Calculated properties

* BeB₄S₇ in C2: r²SCAN rigidity modulus 79 GPa, Young modulus 185 GPa
* Li₂Cd₃GeTe₄S₂ in P1: r²SCAN rigidity modulus 15 GPa, Young modulus 39 GPa
* Ba5Ca2Rh3 in Cmc21: r²SCAN rigidity modulus 11 GPa, Young modulus 29 GPa
* PdBr2 in Pnma: r²SCAN rigidity modulus 4 GPa, Young modulus 10 GPa
* BaAu₂Bi₂ in I4/mmm: r²SCAN+rVV10 rigidity modulus 14 GPa, Young modulus 40 GPa
* Li3Ti4O8 in P-4m2: r²SCAN rigidity modulus 115 GPa, Young modulus 281 GPa
* Al₂O₃ in P3̄m1: r²SCAN rigidity modulus 80 GPa, Young modulus 209 GPa [measured: Al2O3 (R-3c): Young's modulus = 380 GPa (FP fiber); Al2O3 (α (corundum), R-3c): shear modulus = 152 GPa (ceramic, 99.5% alumina, 3.87 g/cm3)]
* LiLa3Y3Al3Te2Se12 in P3: r²SCAN+rVV10 rigidity modulus 26 GPa, Young modulus 67 GPa
* Bi₂Ti₂O₇ in Ima2: r²SCAN rigidity modulus 27 GPa, Young modulus 76 GPa
* Be₂Mn₂Al₃Ir₅Se₁₆ in P2/m: r²SCAN rigidity modulus 44 GPa, Young modulus 112 GPa
* BiMgO3 in R3: r²SCAN rigidity modulus 59 GPa, Young modulus 152 GPa
* CoZn₃ in I4/mmm: r²SCAN rigidity modulus 57.4 GPa, Young modulus 150 GPa
* Zr₃Pt₃Sb₄ in I4̄3d: r²SCAN rigidity modulus 53 GPa, Young modulus 141 GPa
* Hf₃B₄Se in P6̄m2: r²SCAN rigidity modulus 181 GPa, Young modulus 423 GPa
* LiSbS2 in R-3m: r²SCAN rigidity modulus 29 GPa, Young modulus 73 GPa
* In₆Se₇ in P2₁/m: r²SCAN+rVV10 rigidity modulus 21 GPa, Young modulus 55 GPa